Crystal; Space group; System; Theory; Remark; Formation energy [eV]
InTi3N2; P6_3/mmc; neutral Ti vacancy (V_Ti) (3-fold site), pure-element reservoirs, 48-atom supercell; HSE; doubtful: it includes the strain energy of another functional's geometry; 2.3
Al6NAsSb4; C2; neutral Sb vacancy (site 4 of 4), 36-atom cell, from the pure elements; r²SCAN+D3(BJ)-ATM+SOC; doubtful: it includes the strain energy of another functional's geometry; 2.8